Simulation summary

At the HSE06 level, Fe2NiPt4In (Fmmm) (remark: doubtful: it includes the strain energy of another functional's geometry) shows a formation energy of -0.53 eV per atom.

According to WC, tetragonal BaGa2Ge2 (I4/mmm) (remark: doubtful: it includes the strain energy of another functional's geometry) has a formation energy of -0.39 eV per atom.